Simulation summary

compound & symmetry & method & result \\
\hline
Ag4TiGeS6 & P1 & PET-OMAD-S (machine-learned potential) & shear sound speed (polycrystalline) 1.624 km/s; Θ$_D$ (elastic) 196.8 K \\
Pb$_3$CdTe$_3$S & Pmmm, No. 47 & DFT-PBEsol & Θ$_D$ (elastic) 185.8 K \\